Computed values

monoclinic HfZr2CrN4 (hafnium zirconium chromium nitride) (space group C2, monoclinic)
functional: MACE-MPA-0 (machine-learned potential)
polycrystalline shear modulus in the Voigt-Reuss-Hill approximation: 115.4 GPa
aggregate Young's modulus Y (VRH): 296.9 GPa
Poisson's ratio (Hill): 0.286
polycrystalline P-wave velocity: 6.691 km s⁻¹
transverse sound velocity vt of the polycrystalline aggregate: 3.660 km s⁻¹
Debye temperature (elastic): 541.5 K

monoclinic RbAlP (rubidium aluminum phosphide) (space group C2/m, monoclinic)
functional: GGA-PBEsol
remark: doubtful
average high-frequency dielectric constant: 8.026
long-wavelength index of refraction (isotropic average): 2.833

tetragonal MgHg4Se2Te3 (space group I-4m2, tetragonal)
functional: SG4
formation energy from the elements: -0.25 eV/atom

Lu2FeGaC (space group P4/mmm)
functional: GGA-PBEsol
remark: without LO-TO splitting
maximum zone-center phonon frequency (no LO-TO splitting): 780 cm-1